DFT results

compound  system  theory  remark  harmonic wavenumber [cm-1]
α-cristobalite SiO<sub>2</sub>(101) surface with 4.9 single silanol groups per nm²  band of the torsion of OH bonded to Si (mixed with the C-C stretch of CH3 bonded to C; N-Si stretch of SiH2 bonded to N and O; the higher in wavenumber of 2 such; one mode per cell) at the reacting site after the step O-SiMe3* + SiH2(NEt2)2 → O-SiH2(NEt2)* + SiMe3(NEt2) (earlier: SiMe3(NMe2) binds at O-H and loses NMe2 as HNMe2), 1.6 nm² cell  r²SCAN+rVV10  such values missed their lab check in r2SCAN+rVV10; the product may have lower forms  951